Calculated properties

r²SCAN gives BaAg2PdF6 [C2/m] an effective electron mass in the b direction of 1.8 m₀ and an electron effective mass along the c axis of 2.2 m₀.

r²SCAN gives AuPd3Ca2Sb4 [P-4m2, #115] a plasma frequency of 3.99 eV, an RMS Fermi velocity of 6.70 ×10⁵ m/s, a product of resistivity and mean free path of 21.7 ×10⁻¹⁶ Ω m², a lowest plasma frequency ω_p of 3.46 eV, a maximum Drude plasma frequency of 4.23 eV and a ρλ along the most favorable axis of 19.0 ×10⁻¹⁶ Ω m².

r2SCAN+U predicts that Fe3Si2O8 [P2_1/c, #14] has a mean Bader charge on iron atoms of 1.83 e, a mean Bader charge on silicon atoms of 3.30 e and a mean Bader charge on oxygen atoms of -1.51 e.

r2SCAN+rVV10 shifted to the HSE06 gap predicts that HgCuAg2Cl6 [P1, #1] has a principal index of refraction at λ = 589 nm with vibration direction 59° from c of 2.15, an index of refraction at 589 nm along a principal axis tilted 51° from b of 2.46 and a real part of the refractive index at 589 nm with the electric field 32° off the a axis of 2.80.

r²SCAN predicts that PtPd2Mg3La3 [P-62m, #189] has a 5d-projected local density of states at the Fermi level per eV per lanthanum atom of 1.25, a 4f-projected local density of states at the Fermi level per eV per lanthanum atom of 0.15, a 4d-projected local density of states at the Fermi level per eV per palladium atom of 0.12 and a 5d-projected local density of states at the Fermi level per eV per platinum atom of 0.22.

r2SCAN+rVV10 gives C15H12N2O4S [P-1, #2] a density of states effective mass for electrons of 12 m₀, an effective density of states in the conduction band at 300 K of 1.1e+21 cm^-3, an energy distance from the lowest conduction band to the next of 0.00 eV, an effective mass of holes of 2.9 m₀, a hole density-of-states effective mass of 4.3 m₀ and a VB effective density of states at 300 K of 2.2e+20 cm^-3.

r2SCAN+rVV10 predicts that Gd2PbI2 [P-3m1, #164] has a mean Bader atomic volume of lead of 42.8 Å³, a mean Bader atomic volume of gadolinium of 19.8 Å³ and a mean Bader atomic volume of iodine of 49.2 Å³.

HSE gives Tl4TeBr2 [I-42d, #122] a calculated band gap of 1.51 eV.

r²SCAN predicts that InAg2PtBa8 [P2/m, #10] has a 5d-projected local density of states at the Fermi level per eV per barium atom of 0.90, a 5d-projected local density of states at the Fermi level per eV per platinum atom of 0.051, a 4d-projected local density of states at the Fermi level per eV per silver atom of 0.014, a 5s-projected local density of states at the Fermi level per eV per indium atom of 0.070 and a 5p-projected local density of states at the Fermi level per eV per indium atom of 1.38.

r2SCAN with spin–orbit coupling predicts that C8H16Cl2O2Pt [C2/c] has a valence-band spin splitting of 0.00 meV, a spin-splitting coefficient α_VB of 0.00 eV Å, a spin-splitting energy ΔE (CB) of 0.00 meV and a conduction-band spin-splitting constant α of 0.00 eV Å.

r²SCAN predicts that TaLa2N3 [C2/c, #15] has a shortest Ta–N distance of 1.98 angstrom and a shortest La–N distance of 2.52 angstrom.

r²SCAN gives AuIrHf4 [P4/mmm, #123] a lightness in the CIE L*a*b* color space of 77, a redness (a*) of 0.00, a color parameter b* of 3 and a chroma in the CIE L*a*b* colour space of 3.